DFT results

Crystal & Symmetry & Case & Functional & Result \\
\hline
tetragonal Sc$_2$MoO$_6$(001) surface & P4$_2$/mnm & 9.3 Å film & r2SCAN+D3(BJ)-ATM & calculated E$_g$^dir 2.130 eV \\
CdI2-type TiTe$_2$ & - & Te-site Cl, 1 in 18 & rev-vdW-DF2 & DOS within ~0.4 eV of E$_F$ 0.576 states/eV per atom \\